DFT results

| Formula | Space group | Theory | Calculated electronic band gap [eV] |
|---|---|---|---|
| LiBaAl₃N₄ | I4/m, #87 | DFT-HSE06 | 3.29 |